DFT results

Within r²SCAN+U, CaNi₇O₁₂ (Im-3) is found to have a 400–700 nm absorption cross section per volume of a sphere in water in the small-particle limit of 20 μm²/μm³ and a 700–1350 nm absorption cross section per volume of a sphere in water in the small-particle limit of 11 μm²/μm³.
Within r²SCAN+rVV10, BaSrIrGe (R3m) is found to have a 400–700 nm absorption cross section per volume of a sphere in water in the small-particle limit of 30 μm²/μm³ and a 700–1350 nm absorption cross section per volume of a sphere in water in the small-particle limit of 9.3 μm²/μm³.